Calculations on AgBRh4Sc2Zn (I4mm) with DFT-LDA yield a density of states within about 0.4 eV of the Fermi level of 0.247 states/eV per atom and an energy of mixing from Sc2Rh4Zn2B and Sc2Rh4Ag2B in the I4/mmm structure of -8.883 meV/atom.
Calculations on a neutral Al vacancy in ZrNbAl4 (F-43m) (24-atom cell) with HSE06 hybrid DFT yield a density of states within about 0.4 eV of the Fermi level of 0.228 states/eV per atom.